First-principles data

Calculations on Ag2CdSiS4 [I-42m] with HSE06+D3 yield a net magnetic moment μ of 0.00 μB per atom. Calculations on monoclinic KPrPdO3 (potassium praseodymium palladium oxide) [#12] with HSE (remark: 4f levels left out) yield a theoretical minimum vertical gap between the valence and conduction bands of 2.56 eV. Calculations on trigonal Ti12ON2 [#149] with r²SCAN yield an E_form of -0.98 eV/atom. Calculations on orthorhombic Hf2TiN2 (hafnium titanium nitride) [#71] with r²SCAN yield a ρ_calc of 11.07 g cm⁻³, a decomposition energy (negative if stable) of 120 meV/atom, an atomisation energy per atom of 6.92 eV/atom and a density of states at the Fermi level of 0.51 per eV per atom. With r²SCAN, we obtain for tetragonal HfTa4As4 (hafnium tantalum arsenide) [#87] a theoretical electronic band gap of 0.00 eV. With the study of adsorption in HSE06 (starting from r2SCAN's structures), we obtain for the (31-2) surface of monoclinic Ti3Ta2C4 (titanium tantalum carbide) [#12] an E_ads of CO (HSE06) of -2.358 eV. With r²SCAN, we obtain for a monoclinic LaSr2SbO6(11-3) slab [#14] a surface formation energy of 1.07 J/m². With r²SCAN, we obtain for an orthorhombic LaCN2F(110) slab [#63] a surface formation energy of 0.71 J/m². Calculations on a neutral Te vacancy in SrBi2Te4 [R-3m] with r2SCAN+rVV10 yield a total magnetic moment change ΔM upon vacancy formation of 0.00 μ_B. Calculations on orthorhombic ScRhZn intermetallic [#62] with r²SCAN yield a G-modulus of 26 GPa and an E-modulus of 73 GPa. Calculations on the (212) surface of CsI3 [Pnma] with r2SCAN+rVV10 yield a surface formation energy of 0.22 J/m². Calculations on triclinic Ir8Cu8Sr15SbO48 [#1] with r2SCAN+U (remark: the magnetic order is undecided) yield a net magnetic moment μ of 0.09 μB per atom. Calculations on a rhombohedral La2SbI2(0001) slab [#166] with r2SCAN+rVV10 yield a work function of 3.94 eV. Calculations on a neutral Mn vacancy in Mn3Al10 [P63/mmc] with r²SCAN yield a total magnetic moment change ΔM upon vacancy formation of 2.76 μ_B. With RPA, on RPBE's structures, we obtain for a tetragonal CuZrSiP(001) slab [#129] a RPA adsorption energy of CO of -0.81 eV. Calculations on the (102) surface of orthorhombic BaAg intermetallic [#62] with r²SCAN yield a work function of 2.45 eV.